a-InGaZnO4 cooled at a rate of 3 × 10¹² K/s, In atom (bonded to 6 O; 3.86 Å from the defect) at interstitial H (charge -1; as a hydroxyl; nearest metals Ga at 2.4 Å, In at 2.5 Å, Zn at 2.6 Å, In at 2.6 Å and Ga at 3.5 Å)
functional: r2SCAN
remark: such values missed their lab check, which had only other elements; a learned potential made the glass; metals trap two of the electrons, and in HSE06 such forms are almost never as stable as charge +1; includes a lasting rearrangement of the glass
quadrupole coupling C_Q of ¹¹⁵In: 327 MHz
field-gradient asymmetry η: 0.41